According to DFT-r2SCAN, the Zr-Ta-Ga compound ZrTaGa (space group Ima2) has an EFG Vzz (Zr) of 3.80 ×10²¹ V/m², a quadrupole asymmetry parameter for zirconium of 0.86, a magnitude of the Zr quadrupole coupling constant of 16.2 MHz, a highest Zr NQR frequency of 4.38 MHz, an EFG Vzz (Ta) of 11.8 ×10²¹ V/m² and a quadrupole asymmetry parameter for tantalum of 0.77. At the DFT-r2SCAN level, the Y-Pd-Zn compound YPdZn (space group Cmcm) shows an EFG Vzz (Y) of -2.52 ×10²¹ V/m², a quadrupole asymmetry parameter for yttrium of 0.83, an EFG Vzz (Pd) of 5.43 ×10²¹ V/m², a quadrupole asymmetry parameter for palladium of 0.48, a magnitude of the Pd quadrupole coupling constant of 86.7 MHz and a highest Pd NQR frequency of 25.0 MHz. According to DFT-r2SCAN, the Ba-Sr-Mg compound BaSr2Mg (space group I4/mmm) has an elastic shear modulus of 8.9 GPa, an elastic modulus (E) of 21.9 GPa, a Poisson ratio of 0.23, a D_calc of 2.84 g/cm^3, a bulk modulus of 13.4 GPa and a universal anisotropy factor AU of 0.79. According to DFT-r2SCAN, the Hf-Rh-Al compound Hf2Rh2Al (space group Immm) has an EFG Vzz (Al) of 4.42 ×10²¹ V/m², a quadrupole asymmetry parameter for aluminum of 0.74, a magnitude of the Al quadrupole coupling constant of 15.7 MHz and a highest Al NQR frequency of 4.33 MHz. According to r2SCAN+rVV10, YPSe2S2 (space group P-1) has a hole effective mass at 7° from the b axis of 0.55 m_0, a hole effective mass at 6° from [10−1] of 1.7 m_0 and a hole effective mass at 9° from [101] of 12 m_0. At the r2SCAN+rVV10 level, the lithium promethium holmium telluride Li3PmHo2Te6 (space group C2/m) shows a ⟨V_Bader⟩(Li) of 4.3 Å³, a ⟨V_Bader⟩(Pm) of 20.2 Å³, a ⟨V_Bader⟩(Ho) of 17.2 Å³ and a ⟨V_Bader⟩(Te) of 45.9 Å³. According to DFT-r2SCAN, the Ba-Ag-Zn compound Ba3Ag9Zn2 (space group Immm) has a 5p-projected electron count per Ba site in the occupied bands of 6.0, a barycentre of the filled part of the Ba 5p band referenced to the Fermi energy of -14.19 eV, a 4d-projected electron count per Ag site in the occupied bands of 9.9, a barycentre of the filled part of the Ag 4d band referenced to the Fermi energy of -4.95 eV, a 3d-projected electron count per Zn site in the occupied bands of 10 and a barycentre of the filled part of the Zn 3d band referenced to the Fermi energy of -7.64 eV. According to DFT-r2SCAN, K2Os(NO)(NO2)2Cl3 (space group P2_1/m) has a nearest-neighbour N–O distance of 1.15 Å, a nearest-neighbour Os–N distance of 1.74 Å, a nearest-neighbour Os–Cl distance of 2.34 Å and a nearest-neighbour K–O distance of 2.77 Å. According to r2SCAN+rVV10, the sodium cadmium selenide Na4Cd3Se5 (space group Pnma) has an electron band mass of 0.18 m_0. According to r2SCAN+rVV10, the 121Sb Mössbauer spectrum of layered double perovskite Cs4CuSb2Cl12 has a Sb IS vs. InSb of -8.22 mm/s, a Mössbauer quadrupole coupling of antimony of 3.23 mm/s, an EFG Vzz (Sb) of -7.36 ×10²¹ V/m² and a quadrupole asymmetry parameter for antimony of 0.42. According to DFT-r2SCAN, HfTi5N6 (space group C2/m) has a hafnium 5d density of states at the Fermi energy per eV per hafnium atom of 0.26, a titanium 3d density of states at the Fermi energy per eV per titanium atom of 0.78 and a nitrogen 2p density of states at the Fermi energy per eV per nitrogen atom of 0.11. At the DFT-r2SCAN level, the scandium chromium rhodium boride Sc2CrRh5B2 (space group P4/mbm) (remark: metallic, and in good metals electrons carry most of the heat) shows a bulk/shear modulus ratio of 2.36, a compressional wave velocity of 6.07 km/s, a shear-wave speed cs of 3.16 km/s, an average acoustic velocity of 3.54 km/s, a Debye temperature θD of 445 K and an amorphous limit of the lattice thermal conductivity of 1.2 W m⁻¹ K⁻¹.